Te in an interstitial position (Te_{i}) in hafnium nitride (Hf11N12) in P-1 was studied in DFT (r2SCAN), where its binding energy of a single interstitial Te atom equals -6.04 eV, its excess volume of the cell with one added Te atom over the pristine cell equals 18.4 Å³ and its change in total cell magnetisation on addition of one tellurium atom equals 0.00 Bohr magnetons.
Sc2MgAl5 intermetallic in P4/mmm was studied in DFT (r2SCAN), where its net magnetic moment μ equals 0.00 μB/atom.
AgNO3 in R3c was studied in DFT (r2SCAN), where its theoretical VBM–CBM gap equals 2.21 eV.
Within DFT (r2SCAN), the (1 0 0) surface plane of strontium iridium silicide (Sr2IrSi) in Pnma is found to have a work function of 1.89 eV.